formula	space group	system	functional	result
HfSeTe	I212121, #24	-	optB88-vdW	formation energy -0.8 eV per atom
Ir2Co3Rh	Pmm2	-	DFT-PBEsol	average volume per atom 12 Å3/atom
In5AlN3As3	P3m1, #156	-	DFT (r2SCAN)	calculated density 5.845 g/cm^3; mean distance to the closest neighbouring atom 2.249 angstrom; lattice constant a 3.858 angstrom; unit-cell parameter c 19.12 angstrom; As-site bond length averaged over the 4 nearest neighbours 2.529 angstrom
strontium orthostannate	P42/ncm, #138	+2.4% biaxial strain in the (001) plane	rigid-ion Morse (force field)	average volume per atom 15 Å3/atom